1. monolayer GaSe-type AlS on a polar α-In2Se3-type Ga2S3 monolayer, 1×1-on-1×1 cell matching, polar layer strained to fit, polarization pointing away from the AlS overlayer (GaSe type) on its sixfold side: optB86b-vdW (remark: not checked against measurements) valence band offset (GaSe-type AlS's edge minus the polar layer's) 0.464 eV, valence band edge of GaSe-type AlS relative to the vacuum below the polar layer -4.922 eV, conduction band offset (GaSe-type AlS's edge minus the polar layer's) 0.834 eV, conduction band edge of GaSe-type AlS relative to the vacuum below the polar layer -2.819 eV
2. amorphous oxide of In and Ga in the atomic ratio 2:1, O atom (bonded to 4 In; 3.78 Å from the defect) at interstitial H (charge -1; as a hydroxyl; nearest metals In at 2.5 Å, Ga at 2.7 Å, In at 2.8 Å, In at 2.8 Å and Ga at 2.9 Å): HSE06 on r2SCAN geometries (remark: such values missed their lab check; a learned potential made the glass; it may ionize in a larger cell; metals trap two of the electrons, and in HSE06 such forms are almost never as stable as charge +1; includes a lasting rearrangement of the glass) nuclear quadrupole coupling constant C_Q of ¹⁷O -2.48 MHz
3. gaseous H2S, name: hydrogen sulfide: binary-encounter-Bethe (BEB) theory on G0W0 levels//ωB97X-D3(BJ) (remark: not checked against measurements) total electron-impact ionization cross section Q_ion(12 eV) 0.270 Å², total electron-impact ionization cross section Q_ion(15 eV) 0.869 Å², total electron-impact ionization cross section Q_ion(20 eV) 2.05 Å², total electron-impact ionization cross section Q_ion(30 eV) 3.57 Å², total electron-impact ionization cross section Q_ion(50 eV) 4.59 Å², total electron-impact ionization cross section Q_ion(70 eV) 4.66 Å²
4. pre-reaction complex of the gas-phase abstraction Sc(N(CH3)2)3 + Cl → Sc(CH3NCH2)(N(CH3)2)2 + HCl, S = 1/2: ωB97M-V//ωB97X-D3(BJ) (remark: not checked against measurements) enthalpy minus the summed enthalpies of the isolated reactants, all at 298 K -305.5 kJ/mol
5. non-crystalline InGaZnO4, Ga atom (bonded to 4 O; to 5 O without the defect; 2.50 Å from the defect) at interstitial H (charge +1; as a hydroxyl; nearest metals Ga at 2.5 Å, Ga at 2.5 Å, In at 2.8 Å, In at 2.8 Å and Ga at 3.2 Å): LAK on r2SCAN geometries (remark: such values missed their lab check; a learned potential made the glass; includes a lasting rearrangement of the glass) ⁷¹Ga quadrupole coupling C_Q (eQV_zz/h) -14.8 MHz
6. a Si dangling bond (backed by three N) with Sb in place of the Si near the interface of Si3N4 on the polar faces of Al0.25Ga0.75N, 5.1 Å into the amorphous Si3N4 from interface 2, the N face, (000-1), of Al0.25Ga0.75N against Si3N4: HSE06 hybrid DFT (remark: one site in one model; its depth differs with its charge; not checked against measurements) passivation reaction energy (negative if exothermic) exchanging atoms with rhombohedral Sb and Si (Fermi level at mid-gap of Al0.25Ga0.75N) 1.53 eV
7. surface reaction ZrBr4* + SiCl3* → ZrBr3* + SiBrCl3* on an Si-terminated (021) slab of ZrSi2 (axes c < a < b): RPBE//rev-vdW-DF2 (remark: this method puts whole depositions too far uphill) energy change of the surface reaction, each species adsorbed on its own 0.50 eV
8. one adsorbed O atom on the bare (110) surface of NiAl: transition-state theory on RPBE with r2SCAN+rVV10's prefactor (remark: the same calculation in r2SCAN+rVV10 missed its lab check on barriers) site-to-site jump frequency per path along the easiest direction at 25 °C 0.0048 s⁻¹, site-to-site jump frequency per path along the easiest direction at 100 °C 5.6 s⁻¹, site-to-site jump frequency per path along the easiest direction at 250 °C 17000 s⁻¹, site-to-site jump frequency per path along the easiest direction at 400 °C 1.5e+06 s⁻¹
9. rock-salt MgO with 2 Ti for Mg and 4 Li for Mg in 16 formula units, lowest arrangement found, stress-free, space group C2/m, pseudocubic axes a ≤ b ≤ c, single domain at 0 K and fixed strain: DFT-LDA (remark: the same calculation in r2SCAN+rVV10 missed its lab check; r2SCAN+rVV10 misses the rise in permittivity seen in real (Be,Mg)O films) minimum eigenvalue of the total (electronic + ionic) dielectric tensor 13.6, intermediate principal static dielectric constant 13.7, max. principal static k-value 16.2
10. α-cristobalite SiO2(101) with 4.9 single silanols per nm², Sb atom (in C6H18ClGaSbSi2; bonded to Ga and 2 Si) of the adsorbed product of the step O-GaCl2* + Sb(SiMe3)3 → O-GaCl(Sb(SiMe3)2)* + SiMe3Cl (earlier: GaCl3 monomer binds at O-H and loses Cl as HCl), coverage 0.61 per nm²: HSE06 ΔSCF on r2SCAN+rVV10 geometries (remark: its lab check passed, but had no case like this; its calibration, in a metal, may not carry over; the product may have lower forms; less sure, as electrons probably drifted into a level that the hole pulls down) Sb 3d5/2 binding energy (referenced to the vacuum level of the adsorbate-free surface, calibrated to one measured line) 533.38 eV
11. fluorinated monoclinic HfO2(-111), with 18.3 F per nm², ligand transfer F* + TiCl4 → Cl* + TiFCl3, which hands Cl to a top Hf atom (originally bonded to 5 F and 3 O; already with 2 Cl in place of as many F; already 2.8 Å from its original site), 1.31 nm² cell: r2SCAN+rVV10 (remark: not checked against measurements; the starting surface has a lower form; the surface is metastable, as it has a lower form) reaction energy from the separated reactants to the separated products 0.24 eV, energy of the adsorbed products relative to the separated reactants, before desorption 0.39 eV, net reaction energy including product desorption, relative to the separated reactants, for the lowest-energy surface form found -0.03 eV
12. Si2H6* scission to SiH3SiH2* + H* on Si-terminated PtSi (011) (axis convention b < a < c) precovered by 6.3 Cl nm⁻², surface cell area 1.58 nm²: optB88-vdW//rev-vdW-DF2 (remark: the same calculation in rev-vdW-DF2 missed its lab check on clean surfaces' barriers; the surface itself rearranges) reverse activation barrier from the separately adsorbed products 0.19 eV
13. the reaction Ru(acac)3* + H* → Ru(acac)2* + Hacac* on Al-terminated RuAl(100) precovered with 11.2 H per nm², 1.61 nm² cell, Hacac: acetylacetone (enol), acac: acetylacetonate: optB88-vdW//rev-vdW-DF2 (remark: the same calculation in rev-vdW-DF2 missed its lab check on clean surfaces' barriers; the barrier may be far too high, as the path may not begin at the reactant's lowest pose; a lower path, on which other bonds change too, may exist; the clean surface's value is doubtful; only an estimate, as no saddle converged; the clean surface's cell may differ in width; it binds differently on the clean surface) ΔE_a,app (covered − clean), with gas-phase reference states 0.75 eV
14. ligand exchange V(N(CH3)2)4 + AlH3 → VH(N(CH3)2)3 + AlH2(N(CH3)2) in the gas phase: ωB97X-D3(BJ) transition-state entropy at 298 K and 1 bar (relative to the separated reactants, doublet path, step 1 of 2) -133.7 J/(mol K), zero-point contribution to the transition-state enthalpy (relative to the separated reactants, doublet path, step 1 of 2) 7.5 kJ/mol
15. amorphous Ga-Zn oxide (Ga:Zn = 1:2), O atom (bonded to 2 Ga and 1 Zn; 2.50 Å from the defect) at an O vacancy (charge +2; the missing O was bonded to 2 Ga and 1 Zn; nearest metals Zn at 2.8 Å, Ga at 2.9 Å, Ga at 3.0 Å, Zn at 3.0 Å and Ga at 3.3 Å): HSE06 on r2SCAN geometries (remark: such values missed their lab check; a learned potential made the glass; includes a lasting rearrangement of the glass) nuclear quadrupole coupling constant C_Q of ¹⁷O 4.22 MHz
16. ordered Hf0.5Zr0.5O2 (Pc), W–Al complex (W_{Hf}–Al_{Zr}), polar orthorhombic phase, Hf and Zr in alternate (001) planes, charge -3, spin 1, about C1 symmetry, nucleus: Zr with 7 O at 2.04 to 2.29 Å, 3.44 Å from the atom with the most spin: r2SCAN on HSE06 geometries N↑ − N↓ in the atom's Voronoi cell 0.013 electrons
17. Mo (molybdenum) (Im-3m), interstitial-substitutional O-S pair (S on the Mo site), separated by 4.09 Å, 1 host atom adjacent to both, 5 Mo around O, 108-site supercell: RPBE on rescaled r2SCAN geometries (remark: not checked against measurements; the interaction reaches far, so further shells and periodic images may matter) E_bind (> 0 attractive, < 0 repulsive) 0.561 eV
18. aqueous-phase reaction Si(OH)3-Si(SiH3)2GeH3 + OH⁻ (Si–Si cleavage, SiGe cluster model), associative pathway, 3 additional explicit waters, etchant concentration 1 mol/L: ωB97M-V/SMD//B3LYP-D4 (remark: this method missed its lab check) electronic energy of the post-reactive complex measured from the reactants at infinite separation -176.0 kJ/mol
19. cubic diamond (carbon), Mg–Ge complex (Mg_{C}–Ge_{C}), lowest formation energy configuration for each q: DD-r2SCAN lowest principal value of the force dipole tensor at defect charge q = -1, Fermi level at the top of the valence band (positive when it dilates the crystal) 38.8 eV, second-largest principal value of the elastic dipole tensor P_ij at q = -1 with the Fermi level at the valence band edge (positive sign for expansion) 63.4 eV, highest elastic dipole principal value for the defect with charge -1, Fermi level at the top of the valence band (expansion positive) 64.9 eV
20. bare tetragonal SrTiO3(001), SrO-ended, ordered monolayer of the thiol C12H26S (R-SH → RS* + H*, R = dodecyl, H* on a surface anion): r2SCAN+rVV10 on rev-vdW-DF2 geometries (remark: not checked against measurements; a small difference, which magnifies errors; at one density or more, protons moved, so the layer isn't quite the equation's product) ΔE_rxn per additional molecule for a coverage change from 3.30 to 4.95 nm⁻² (exothermic if negative) -1.9 eV
21. 4H-silicon carbide, vacancy–Cl complex (V_{Si}–Cl_{C}), on a hexagonal C lattice site and a quasi-cubic Si lattice site, total spin moment 1 μB in the 0 charge state and 0 μB in the -1 charge state: DD-r2SCAN (-/0) thermodynamic transition level above the valence band edge 2.10 eV, (-/0) thermodynamic transition level below the conduction band edge 1.40 eV
22. a shorted capacitor of tetragonal (P4mm) PbZr0.5Ti0.5O3 (001) between Ni-ended NiAl(001) electrodes, 16 cation planes thick, ending in (Zr,Ti)O2 below and PbO above, ordered alloy, CsCl-type NiAl strained to fit the film, abrupt single-domain model, polarized away from the top interface: r2SCAN+rVV10 (remark: not checked against measurements; carriers spilled into the film in r2SCAN+rVV10, so barriers and fields reflect a pinned band edge, not the interface) P_z(film center)/P_z(bulk) 81 %
23. GaSb (F-43m), in tension along [210], other stresses relaxed: r2SCAN meta-GGA transverse strain ε_⊥ orthogonal to [001] and the load under an applied tensile strain of 1% -0.1 %, transverse strain ε_⊥ orthogonal to [001] and the load under an applied tensile strain of 2.5% -0.3 %, transverse strain ε_⊥ orthogonal to [001] and the load under an applied tensile strain of 5% -0.6 %, transverse strain ε_⊥ orthogonal to [001] and the load under an applied tensile strain of 7.5% -0.7 %, transverse strain ε_⊥ orthogonal to [001] and the load under an applied tensile strain of 10% -0.8 %, transverse strain ε_⊥ orthogonal to [001] and the load under an applied tensile strain of 12.5% -0.8 %
24. the aqueous oxidation of the Ga-As bond of Ga(OH)2(H2O)-AsH2 (a cluster model of GaAs) by HO2⁻, 3 further explicit waters, etchant at 1 mol/L, multistep oxidation: PBE0-D3(BJ)/SMD//B3LYP-D4 (remark: this method missed its lab check; includes the metal's uptake of water; the metal may hold too few waters) G(reactant complex) − G(separated reactants) at 25 °C -48.5 kJ/mol, relative Gibbs free energy of TS1 vs. separated reactants (As–O formation with O–O cleavage, 25 °C) 36.4 kJ/mol, TS2 free energy referenced to the free reactants (H-transfer step, T = 25 °C) -230.5 kJ/mol, relative free energy of the second intermediate (reference: separated reactants), bond not yet broken, oxidant already split, no new ligand apart from water on the metal, 25 °C -294.3 kJ/mol, ΔG‡ for Ga-O bond formation via TS3 measured from the separated reactants at 25 °C -261.4 kJ/mol
25. MgO (Fm-3m), B on Mg's site next to Na on Mg's site, charge -1, spin 1/2, about Cs symmetry, nucleus: O with 5 Mg at 1.96 to 2.05 Å, 2.76 Å from the atom with the most spin: PBEsol on HSE06 geometries ¹⁷O Fermi contact term -43.5 MHz, anisotropic part b of the ¹⁷O hyperfine interaction (A∥ = a_iso + 2b) -3.39 MHz, ¹⁷O quadrupolar coupling constant C_Q 1.22 MHz, N↑ − N↓ in the atom's Voronoi cell 0.034 electrons
26. monoclinic zirconia (P21/c), Ti–F complex (Ti_{Zr}–F_{O}), charge -1, spin 1, on the O site with 3 Zr at a mean 2.09 Å, about C1 symmetry, nucleus: O with 3 Zr at 2.12 to 2.20 Å and 1 Ti at 2.24 Å, 2.24 Å from the atom with the most spin: HSE06 hybrid DFT smallest-magnitude principal value of the ¹⁷O hyperfine tensor 0.70 MHz, ¹⁷O HFC principal value A_ii (second largest in magnitude) 2.37 MHz, ¹⁷O HFC principal value A_ii (greatest in magnitude) 3.66 MHz, core correction A_1c to the ¹⁷O Fermi-contact hyperfine coupling 0.26 MHz
27. β-Si3N4(0001) surface with 6.0 NH2 and 6.0 NH groups per nm², etch step (*N)2(*NH)SiF + HF(g) + H2O(g) → (*N)(*NH)SiF2 + *NH + H2O(g) (HF breaking the Si-N back bond (to *N), with H2O as the proton's relay), 1.50 nm² surface cell: r2SCAN+rVV10 (remark: this method missed its lab check on barriers; a barrierless path may exist; a better way to the gas may need less; a higher saddle may lie on the way; the saddle covers only a later part of the step) highest overall barrier between any state and a later state, with the desorption step counted 1.45 eV
28. B2H6 adsorbed on a free monolayer of h-BN, coverage 0.74 per nm², intact: HSE06-D3//r2SCAN+rVV10 (remark: not checked against measurements) adsorption energy (negative if bound) -0.25 eV
29. reaction Rh(C2H4)2(Cp)* → Rh(C2H4)2* + (Cp)* on Rh(111) precovered with 5.1 O per nm², surface cell area 1.57 nm²: harmonic transition-state theory on r2SCAN+rVV10//rev-vdW-DF2 (remark: the same calculation in rev-vdW-DF2 missed its lab check on clean surfaces' barriers; the energy of spin polarization is rev-vdW-DF2's; only an estimate, as no saddle converged; the slab's lower magnetic state isn't used; may be too fast, as any rise to the separated fragments isn't counted) log10(k_1/s⁻¹), forward step, T = 200 °C 3.5, log10(k_1/s⁻¹), forward step, T = 300 °C 5.0, log10(k_1/s⁻¹), forward step, T = 400 °C 6.1
30. gas-phase abstraction reaction of O atoms with Zn(CH3)2 to give Zn(CH2)(CH3) and OH: ωB97X-D3(BJ) ΔS‡ for the triplet channel referenced to the isolated reactants (T = 298 K, p = 1 bar) -96.2 J/(mol K), zero-point energy contribution to the activation enthalpy relative to the separated reactants on the triplet pathway -16.8 kJ/mol
31. amorphous oxide of Ga and Zn in the atomic ratio 1:5, O atom (bonded to 4 Zn; 3.22 Å from the defect) at an O vacancy (charge 0; the missing O was bonded to 1 Ga and 3 Zn; nearest metals Zn at 1.5 Å, Zn at 1.6 Å, Zn at 1.6 Å, Ga at 2.6 Å and Zn at 3.2 Å): r2SCAN meta-GGA (remark: such values missed their lab check; a learned potential made the glass) nuclear quadrupole coupling constant C_Q of ¹⁷O -2.03 MHz, EFG tensor asymmetry 0.82
32. ordered Ga0.25Al0.75P (P-43m), interstitial Ni, chemically ordered alloy: r2SCAN with HSE06 band edges (remark: a lower state may be missing; less sure for a partly filled d or f shell; a charge may not be stable) (+/2+) thermodynamic transition level above the valence band edge 0.11 eV, (+/2+) thermodynamic transition level below the conduction band edge 2.19 eV